Computed values

formula & symmetry & case & method & refractive index n at 589 nm from the HSE06 band structure (below the direct band gap) & HSE06 birefringence at 589 nm (if below the direct band gap) \\
\hline
cubic CsBPO$_{4}$F & #198 & wavelength: 589 & HSE06 with independent particles, at 589 nm & 1.56 & 0.000 \\